Mg14NiSn [Amm2], neutral Mg vacancy (site 2 of 7), 32-atom cell
functional: PBEsol
DOS near E_F (about ±0.4 eV): 0.410 states/eV per atom